Simulation summary

Calculations on monoclinic Tm2O2(O2) (C2/m, no. 12) with r2SCAN meta-GGA yield a calculated density of 9.16 g/cc and an energy relative to competing phases of 11 meV per atom.

Calculations on TiMn (Pm-3m) with r2SCAN meta-GGA yield a compression modulus of 92 GPa.

Calculations on cubic gallium nitride (temperature: 300) with HSE06 hybrid DFT yield a κ_L along c at 300 K (HSE06, phonon BTE) of 226.37 W/(m K) and a κ_L enhancement of the isotopically pure crystal over natural abundance at 300 K in HSE06 of 44.1 %. In experiments on GaN (P63mc), the thermal conductivity is 200 W/(m K) (along c).

With DFT (PBEsol), we obtain for tungsten aluminum boride MAB phase a G of 155 GPa and a Young's modulus E of 382 GPa.

With r2SCAN meta-GGA, we obtain for trigonal KCd4ScTe6 (P-3m1, no. 164) a compression modulus of 36 GPa.

With r2SCAN meta-GGA, we obtain for monoclinic calcium gallate (CaGa2O4) (P2_1/m, no. 11) a heat of formation of -2.43 eV atom⁻¹.

Calculations on Ca4DyO5 (I4/m) with r2SCAN meta-GGA yield an energy relative to competing phases of 59 meV per atom and an electronic DOS g(E_F) of 0.18 per eV per atom.

With r2SCAN meta-GGA, we obtain for tetragonal ScTi4N5 (I4/mmm, no. 139) a phonon-limited resistivity at 300 K along the most conductive direction (r2SCAN) of 22.62 μΩ cm, a maximum-to-minimum directional resistivity ratio from the r²SCAN functional of 1.07, a phonon-limited resistivity at 77 K from the Ziman formula (r2SCAN) of 2.01 μΩ cm, a r2SCAN phonon-limited TCR at 300 K of 0.428 % per K, a Drude mean free time of electrons at 300 K from the r2SCAN functional of 4.9 fs and an unscreened plasma frequency ω_p from the r²SCAN functional of 6.51 eV.

Calculations on AgC2N3 (P21/m) with r2SCAN meta-GGA yield a clamped-ion permittivity ε_∞ computed with the r2SCAN functional of 3.85.

Calculations on cubic Zr6InSb (Pm-3, no. 200) with r2SCAN meta-GGA yield a compression modulus of 105 GPa.

With r2SCAN meta-GGA, we obtain for Y4TaN5 (I4) a G of 130 GPa and a Young's modulus E of 309 GPa.

With r²SCAN+rVV10, we obtain for tetragonal Be2SiC2 (P-4m2, no. 115) a magnetization M of 0.00 μB/atom.

With r2SCAN meta-GGA, we obtain for the (110) surface of Fe4Pd3Au (I4/mmm) a surface energy σ of 1.86 J/m².

Calculations on the hexagonal Lu5Ir3(11-22) surface (P6_3/mcm, no. 193) with r2SCAN meta-GGA yield a WF of 3.35 eV.

Calculations on defect chalcopyrite HgAl2Te4 with r²SCAN+rVV10 yield a magnetization M of 0.00 μB/atom.

Calculations on tetragonal AcMgAl3 (I-4m2, no. 119) with r2SCAN meta-GGA yield a compression modulus of 62 GPa.

Calculations on tetragonal Ru2Be3Ge (P4/mmm, no. 123) with DFT (PBEsol) yield a G of 74 GPa and a Young's modulus E of 196 GPa.

Calculations on the (100) surface of rock-salt VH (Fm-3m) with r2SCAN meta-GGA yield a WF of 4.29 eV.

Calculations on rhombohedral Zn3GaAl4 (R3m, no. 160) with r2SCAN meta-GGA yield a net transport spin polarization along the majority-spin direction of 0.00 %, a smallest principal value of the plasma frequency tensor of 9.19 eV, an intraband plasma frequency maximised over crystal directions of 9.26 eV, a product of bulk resistivity and electron mean free path of 7.5 10⁻¹⁶ Ω m², a resistivity times electron mean free path along the axis where the product is smallest of 7.3 10⁻¹⁶ Ω m² and a ρλ figure of merit along the least favorable axis of 8.0 10⁻¹⁶ Ω m².

Calculations on CsRbCd2Al2Te6 (C2/c) with r2SCAN meta-GGA yield a compression modulus of 22 GPa.

Calculations on orthorhombic WMoTe2S2 (Pmn2_1, no. 31) with r²SCAN+rVV10 yield an atomic volume of 21.8 Å³/atom.

With DD-r²SCANH with spin-orbit coupling, we obtain for orthorhombic ScSbO4 (Cmmm, no. 65) an excess of the smallest direct bandgap over the fundamental bandgap at the DD-r2SCANH level of 0.00 eV.

Calculations on the spinel sodium molybdate(100) surface with r2SCAN meta-GGA yield a surface energy σ of 0.52 J/m².

Calculations on rhombohedral In4Sn (R-3m, no. 166) with r²SCAN+rVV10 yield a calculated density of 7.38 g/cc, an E_coh per atom of 2.77 eV atom⁻¹ and an electronic DOS g(E_F) of 0.47 per eV per atom.

With DFT (PBEsol), we obtain for tetragonal ThRh2Zn (P4/mmm, no. 123) a calculated density of 12.11 g/cc, an energy relative to competing phases of 4 meV per atom and an electronic DOS g(E_F) of 0.26 per eV per atom.

With r2SCAN meta-GGA, we obtain for the orthorhombic MgTi2NbN4(021) surface (Cmmm, no. 65) a WF of 2.72 eV.

Calculations on the (111) surface of Li2MgNiO4 (P2/c) (no spin) with r2SCAN meta-GGA yield a surface energy σ of 1.61 J/m².

Calculations on hexagonal TaNb3N4 (P-6m2, no. 187) (double counting: following, kelvin: 600, wavelength: 365) with r²SCAN+DMFT at 600 K with no U on the anions yield a calculated paramagnetic-state gap in the dynamical mean-field theory calculation of optical properties of 0.0 eV, a reflectance at a wavelength of 365 nm from dynamical mean-field theory of 45 % and an optical spectral weight ratio SW_DMFT/SW_band (0.5 eV cutoff) of 88 %.

With r²SCAN+rVV10, we obtain for BaCaHgSb2 (Cmc21) a heat of formation of -0.92 eV atom⁻¹.

Calculations on the monoclinic In2TiS5(151) surface (C2/m, no. 12) with r²SCAN+rVV10 yield a surface energy σ of 0.47 J/m².

Calculations on tetragonal MgIn2P4 (I-42d, no. 122) with r²SCAN+rVV10 yield a magnetization M of 0.00 μB/atom.

Calculations on the (100) face of cubic magnesium chloride (MgCl2) (Fd-3m, no. 227) with r2SCAN meta-GGA yield an ionization energy of 7.50 eV.